DFT results

Compound, System, Method, NQCC of ¹¹⁵In [MHz], Voronoi spin population of the atom [electrons]
bixbyite In2O3, "Br(O) defect, charge +2, spin 1/2, about C1 symmetry, nucleus: In with 5 O at 2.06 to 2.22 Å and 1 Br at 2.97 Å, 5.12 Å from the atom with the most spin", DD-PBE0 on HSE06 geometries, 153, 0.006